[DFT-HSE06] C [Fd-3m], N on C's site next to a vacancy of C, in its lowest form at each charge: E_f(strained) − E_f(unstrained) for q = +1 at E_F = E_VBM, hydrostatic ΔV/V_0 = -1.5% = -23 meV, E_f(strained) − E_f(unstrained) for q = +1 at E_F = E_VBM, hydrostatic ΔV/V_0 = +1.5% = 11 meV, formation energy shift for q = +1 at E_F = E_V under -2% in-plane biaxial strain on (001), energetically preferred orientation = -10 meV, formation energy shift for q = +1 at E_F = E_V under +2% in-plane biaxial strain on (001), energetically preferred orientation = 204 meV, ΔE_form (-1% strain, uniaxial stress ∥ [110], q = +1, E_F at VBM, most stable orientation) = -44 meV, ΔE_form (+1% strain, uniaxial stress ∥ [110], q = +1, E_F at VBM, most stable orientation) = -4 meV
[DFT-HSE06] monoclinic hafnium(IV) oxide [P2₁/c, No. 14], selenium substituting for oxygen, most stable geometry for each charge state (remark: not checked against measurements): E_f(strained) − E_f(unstrained) for q = +2 at E_F = E_VBM, hydrostatic ΔV/V_0 = -1.5% = 175 meV, E_f(strained) − E_f(unstrained) for q = +2 at E_F = E_VBM, hydrostatic ΔV/V_0 = +1.5% = -208 meV, ΔE_form (-2% biaxial strain, (001) plane, q = +2, E_F at VBM) = 433 meV, ΔE_form (+2% biaxial strain, (001) plane, q = +2, E_F at VBM) = -530 meV, formation energy relative to the unstrained crystal at -1% strain under [100] uniaxial stress, charge +2, Fermi energy at the valence band edge = 32 meV, formation energy relative to the unstrained crystal at +1% strain under [100] uniaxial stress, charge +2, Fermi energy at the valence band edge = -42 meV
[DFT-PBEsol] CsCl-type ruthenium monoaluminide, aluminum on the ruthenium site (remark: not checked against measurements): ΔE_f at a hydrostatic volume change ΔV/V_0 = -1.5% = 65 meV, ΔE_f at a hydrostatic volume change ΔV/V_0 = +1.5% = -68 meV, change in defect formation energy at -2% biaxial strain in the (001) plane = 59 meV, change in defect formation energy at +2% biaxial strain in the (001) plane = -118 meV, ΔE^f (σ ∥ [100], ε = -1%) = 12 meV, ΔE^f (σ ∥ [100], ε = +1%) = -19 meV
[DFT-HSE06] cubic yttrium sesquioxide, manganese substituting for yttrium, most stable geometry for each charge state (remark: the supercell may bias an open shell's anisotropy; not checked against measurements): ΔE^f (q = 0, hydrostatic, ΔV/V_0 = -1.5%) = -157 meV, ΔE^f (q = 0, hydrostatic, ΔV/V_0 = +1.5%) = 146 meV, formation energy shift for q = 0 under -2% in-plane biaxial strain on (001), energetically preferred orientation = -292 meV, formation energy shift for q = 0 under +2% in-plane biaxial strain on (001), energetically preferred orientation = 66 meV, change in defect formation energy at -1% strain under uniaxial stress along [110] for charge state 0, most favorable orientation = -110 meV, change in defect formation energy at +1% strain under uniaxial stress along [110] for charge state 0, most favorable orientation = 2 meV
[DFT-HSE06] β-gallium sesquioxide, fluorine-hydrogen pair (F(O)–Hᵢ), most stable geometry for each charge state (remark: not checked against measurements): ΔE^f (q = 0, hydrostatic, ΔV/V_0 = -1.5%) = 121 meV, ΔE^f (q = 0, hydrostatic, ΔV/V_0 = +1.5%) = -118 meV, formation enthalpy change of the defect in charge state 0 with -2% equibiaxial strain in the (001) plane = 86 meV, formation enthalpy change of the defect in charge state 0 with +2% equibiaxial strain in the (001) plane = -76 meV, strain-induced shift in formation energy for charge state q = 0, uniaxial stress along [100], ε = -1% = 30 meV, strain-induced shift in formation energy for charge state q = 0, uniaxial stress along [100], ε = +1% = -26 meV
[DFT-HSE06] rutile SnO2 [P42/mnm], Ga on Sn's site, in its lowest form at each charge (remark: the supercell may bias an open shell's anisotropy; not checked against measurements): ΔE^f (q = 0, hydrostatic, ΔV/V_0 = -1.5%) = -63 meV, ΔE^f (q = 0, hydrostatic, ΔV/V_0 = +1.5%) = 54 meV, formation enthalpy change of the defect in charge state 0 with -2% equibiaxial strain in the (001) plane = -77 meV, formation enthalpy change of the defect in charge state 0 with +2% equibiaxial strain in the (001) plane = 27 meV, strain-induced shift in formation energy for charge state q = 0, uniaxial stress along [100], ε = -1% = -6 meV, strain-induced shift in formation energy for charge state q = 0, uniaxial stress along [100], ε = +1% = 4 meV
[DFT-HSE06] α-aluminum(III) oxide, gallium substituting for aluminum, most stable geometry for each charge state (remark: the supercell may bias an open shell's anisotropy; not checked against measurements): E_f(strained) − E_f(unstrained) for q = +1 at E_F = E_VBM, hydrostatic ΔV/V_0 = -1.5% = 110 meV, E_f(strained) − E_f(unstrained) for q = +1 at E_F = E_VBM, hydrostatic ΔV/V_0 = +1.5% = -108 meV, ΔE_form (-2% biaxial strain, (001) plane, q = +1, E_F at VBM) = 326 meV, ΔE_form (+2% biaxial strain, (001) plane, q = +1, E_F at VBM) = -124 meV, ΔE_form (-1% strain, uniaxial stress ∥ [100], q = +1, E_F at VBM, most stable orientation) = 56 meV, ΔE_form (+1% strain, uniaxial stress ∥ [100], q = +1, E_F at VBM, most stable orientation) = -28 meV
[DFT-HSE06] β-trisilicon tetranitride, rhodium substituting for silicon, most stable geometry for each charge state (remark: the supercell may bias an open shell's anisotropy; a doubtful electronic state; not checked against measurements): ΔE^f (q = 0, hydrostatic, ΔV/V_0 = -1.5%) = 137 meV, ΔE^f (q = 0, hydrostatic, ΔV/V_0 = +1.5%) = -142 meV, formation enthalpy change of the defect in charge state 0 with +2% equibiaxial strain in the (001) plane = -335 meV, change in defect formation energy at -1% strain under uniaxial stress along [100] for charge state 0, most favorable orientation = -27 meV, change in defect formation energy at +1% strain under uniaxial stress along [100] for charge state 0, most favorable orientation = -157 meV